Computed values

| compound | case | functional | result |
|---|---|---|---|
| first transition state in the aqueous oxidation of the Si-C bond of Si(OH)F2-CH3 (a cluster model of a low-k organosilicate) by peracetic acid | 3 further explicit waters, etchant at 1 mol/L, multistep oxidation; at this point: 2 Si-O bonds form and 3 H transfers | ωB97M-V/SMD//B3LYP-D4 | Si-C Wiberg bond order (bond to the leaving group) 0.76; intrinsic atomic orbital charge on the central Si 1.81 e; intrinsic atomic orbital charge on the leaving C -0.92 e |
| the second transition state in the aqueous cleavage of the Si-C bond of Si(OH)3-CH3 (a cluster model of a low-k organosilicate) by F⁻ | 1 further explicit water, etchant at 1 mol/L, associative path; at this point: Si-C breaks and 2 H transfers | ωB97M-V/SMD//B3LYP-D4 | Si-C Wiberg bond order (bond to the leaving group) 0.19; intrinsic atomic orbital charge on the central Si 1.93 e; intrinsic atomic orbital charge on the leaving C -1.07 e |
| first transition state in the aqueous cleavage of the Si-C bond of Si(OH)3-CH3 (a cluster model of a low-k organosilicate) by F⁻ | 6 further explicit waters, etchant at 1 mol/L, associative path; at this point: Si-F forms | ωB97M-V/SMD//B3LYP-D4 | Si-C Wiberg bond order (bond to the leaving group) 0.79; intrinsic atomic orbital charge on the central Si 1.80 e; intrinsic atomic orbital charge on the leaving C -0.92 e; Si-F Wiberg bond order (forming bond) 0.21 |